Simulation summary

We ran HSE06+D3(BJ) on C12H10CuN12 (P-1) (+0.75% biaxial strain in the (001) plane) and found that its largest spin moment on one atom is 0.749 μB.

We ran PBEsol on Sn3Ge5 (R3m) and found that its density of states within about 0.2 eV of the Fermi level is 0.125 states/eV per atom.

When Co2SrBaO6 (P-6m2, no. 187) is calculated with r2SCAN, the volume is 12.4 Å³ per atom.

When Ir2GeB2 (I4/mmm) is calculated with r2SCAN, the formation energy is -0.11 eV per atom.

We ran r2SCAN+D3(BJ) on Sn3Si2GeN8 (Cm, no. 8) (at 10 gigapascals) and found that its volume is 10.5 Å³ per atom.

We ran r2SCAN+D3(BJ) on Bi2Hg3S2Cl8 (C2/m, no. 12) and found that its shortest distance from Hg to its first shell of neighbours is 2.398 Å and its longest distance from Hg to its first shell of neighbours is 2.415 Å.

When GaTa2C MAX phase is calculated with r2SCAN, the volume is 14.2 Å³ per atom.

We ran PBEsol on HfTiMoCo (P4mm) and found that its density of states within about 0.2 eV of the Fermi level is 0.912 states/eV per atom, its mean Fermi velocity is 3.030 10⁵ m/s, its spin polarisation near the Fermi level is -6.75 %, its magnetocrystalline anisotropy (positive for an easy axis) is -0.003 meV/atom, its magnetocrystalline anisotropy per volume (positive for an easy axis) is -0.035 MJ/m³ and its orbital moment of the most magnetic element is 0.029 μB.